Calculated properties

crystal & space group & system & method & remark & typical spacing from one zirconium atom to the closest other zirconium atom [Å] & typical nearest-neighbor distance from Zr to Si [Å] & typical spacing from one silicon atom to the closest other silicon atom [Å] \\
\hline
ZrSi$_{2}$ & Cmcm, no. 63 & site-exchange disorder, long-range order parameter S = 0.49, with 1 fully ordered and 0 fully disordered & GGA-PBEsol & the lattice partly rebuilt itself on relaxing; a cell changed shape, which a film might not allow; not fully relaxed & 3.15 & 2.67 & 2.43 \\